Calculated properties

formula, case, functional, remark, "infrared intensity (per cell, summed over both in-plane directions) [km/mol]"
Q³ α-cristobalite SiO2(101) surface (4.9 SiOH nm⁻²), "band of the bend of OH bonded to Si (mixed with the Si-O stretch of OH bonded to Si; motion of the slab's own bonds; the lower in wavenumber of 2 such; 4 modes per cell) at the reacting site before the step Ge-O-H* + HfCl4 → Ge-O-HfCl3* + HCl (earlier: GeCl4 binds at O-H and loses Cl as HCl, then H2O replaces the grafted group's Cl with OH, releasing HCl (three times)), simulation cell of 1.6 nm²", GGA-PBEsol, "not checked against measurements; rough, from few k-points", 270